First-principles data

Within PBEsol, interstitial B at the metastable form of the coincidence interface of Si-terminated NiSi2(111) with O-terminated α-quartz SiO2(0001) (one solute per 0.88 nm² of interface, lattice-matched at 7:4 surface cells with a 19.1° twist, mismatch strain of 2.4% and 2.4% taken up by SiO2) (remark: the same calculation in r2SCAN missed its lab check; an idealized interface, with no sites tried inside the SiO2; the partner has distorted; the clean interface may be only metastable; the conductor would break within itself first; the fracture surfaces are metastable; the bare oxygen-rich face may have a lower form) is found to have a Rice-Wang change in the work of separation per solute atom (negative if embrittling) (solute on the NiSi2 fracture surface) of -0.01 eV. Within r2SCAN, W substituting for Al at the Σ3 (112)[1-10] symmetric tilt grain boundary in CsCl-type RhAl (one solute atom per 0.87 nm²) (remark: not checked against measurements) is found to have a Rice-Wang change in the work of separation per solute atom (negative if embrittling) (solute left where the cleavage finds it) of 0.64 eV, a change in the work of separation per area (solute left where the cleavage finds it) of 0.12 J/m² and a free-surface segregation energy from a substitutional site in bulk RhAl (negative if bound) (solute left where the cleavage finds it) of -0.27 eV. interstitial O at the (114)[1-10] symmetric tilt grain boundary in C11b MoSi2 (one solute atom per 0.81 nm²) was studied in r2SCAN (remark: not checked against measurements; the host has moments that may be an artifact; the fracture surfaces are metastable), where its Rice-Wang change in the work of separation per solute atom (negative if embrittling) (solute at its most stable site on either fracture surface) equals -1.73 eV, its change in the work of separation per area (solute at its most stable site on either fracture surface) equals -0.34 J/m² and its free-surface segregation energy from an interstitial site in bulk MoSi2 (negative if bound) (solute at its most stable site on either fracture surface) equals -4.59 eV. Mn at the coincidence interface of Mo(110) with O-terminated α-quartz SiO2(0001) (one solute atom per 1.19 nm², matched at 17:6 surface cells, rotated by 4.7°, SiO2 strained by -0.9% and -4.3%) was studied in PBEsol (remark: the same calculation in r2SCAN missed its lab check; an idealized interface, with no sites tried inside the SiO2; the partner has distorted; the conductor would break within itself first; the fracture surfaces are metastable; the bare oxygen-rich face may have a lower form), where its Rice-Wang change in the work of separation per solute atom (negative if embrittling) (solute on the Mo fracture surface) equals 0.15 eV.